At the r2SCAN+rVV10 level, monoclinic NiN2H6I2 in Cm, No. 8 shows a ΔHf of -0.41 eV/atom. Experiment gives NiN2H6I2 (phase not stated) a formation enthalpy of -350 kJ/mol (single crystal).

According to r²SCAN, rhombohedral Cd9Ba2Li8 in R-3m, No. 166 has a ΔHf of -0.23 eV/atom.

At the r²SCAN level, monoclinic TaTiCa2O6 in P2_1/c, No. 14 shows a ΔHf of -3.33 eV/atom.

According to HSEsol, K2LiScP2 in P-4m2 has a ΔHf of -0.90 eV/atom.

According to r2SCAN+rVV10, monoclinic SrH3BO4 in Cc, No. 9 has a ΔHf of -2.05 eV/atom.

At the r2SCAN+U level, CaTiGeO5 in C2/c shows a ΔHf of -2.91 eV/atom.

At the PBE+D3 level, monoclinic H2SCl2O4 in Cm, No. 8 shows a ΔHf of -0.83 eV/atom.

According to GGA-PBE, hexagonal IrYGe in P6_3/mmc, No. 194 has a ΔHf of -0.84 eV/atom.

According to r2SCAN+U, monoclinic NiNaO2 in P2_1/c, No. 14 has a ΔHf of -1.35 eV/atom.

According to r2SCAN+rVV10, tetragonal VKF3 in I4/mcm, No. 140 has a ΔHf of -3.13 eV/atom.

At the r2SCAN+rVV10 level, monoclinic ordered PBr0.5Cl3.5 in Cm, No. 8 shows a ΔHf of -0.74 eV/atom.

According to r²SCAN, tetragonal LiN in P4/mmm, No. 123 has a ΔHf of -0.33 eV/atom.

At the r²SCAN level, trigonal Zn2Cu2Eu3P4 in P-3m1, No. 164 shows a ΔHf of -0.95 eV/atom.

According to r²SCAN, orthorhombic PdMg2Sr in Cmcm, No. 63 has a ΔHf of -0.45 eV/atom.

At the r²SCAN level, MoH2 in P63mc shows a ΔHf of 0.07 eV/atom.

At the r2SCAN+rVV10 level, PtI3Cl in P-1 shows a ΔHf of -0.29 eV/atom.

At the r²SCAN level, Sc2O2S in P63/mmc shows a ΔHf of -3.33 eV/atom. In the lab, Sc2O2S (P63/mmc) shows a formation enthalpy of -1828 kJ/mol, or -3.789 eV/atom (hexagonal, 298 K).

According to r²SCAN, tetragonal Rh2UAs2 in P4/nmm, No. 129 has a ΔHf of -0.79 eV/atom.

At the GGA-PBE level, cubic AlPt2Y in Fm-3m, No. 225 shows a ΔHf of -0.99 eV/atom.

At the GGA-PBE level, cubic Cr2SrO4 in Fd-3m, No. 227 shows a ΔHf of -2.14 eV/atom.

According to r2SCAN+U, olivine CoLiAsO4 has a ΔHf of -1.71 eV/atom.

According to r2SCAN+rVV10, trigonal Bi2TeSe2 in P3m1, No. 156 has a ΔHf of -0.39 eV/atom. Experimentally, Bi2TeSe2 (R-3m) has a formation enthalpy of -128 kJ/mol.

At the r²SCAN level, NaCuZnS2 in P3m1 shows a ΔHf of -0.86 eV/atom.

At the r2SCAN+rVV10 level, tetragonal CdLiCsTe2 in I-4m2, No. 119 shows a ΔHf of -1.07 eV/atom.